Q: What does r²SCAN on r²SCAN+rVV10 geometries give for a free-standing (101)-oriented anatase TiO2 film (I41/amd, 6 cation layers thick) (unpassivated slab, 2×1 in-plane supercell, 1 Zr in place of Ti per 39 Å², dopants mid-slab) (remark: not checked against measurements)?
A: The solution energy (taking up monoclinic ZrO2 and giving off rutile TiO2) is 0.612 eV per Zr and the size of the change in the vacuum-level discontinuity caused by doping is 0.07 eV.